DFT results

Cs4GeSiS6 [Cm]
functional: r2SCAN+SOC
r2SCAN gap with the coupling: 2.96 eV

triclinic Ba₂(C₃O₃N₃)(OCN) [P-1]
functional: r2SCAN+SOC
r2SCAN gap with the coupling: 4.85 eV

rhombohedral LaSAt [R-3m]
functional: r2SCAN+SOC
r2SCAN gap with the coupling: 2.12 eV

monoclinic FrNaSO₄ [P2₁/m]
functional: r2SCAN+SOC
r2SCAN gap with the coupling: 5.33 eV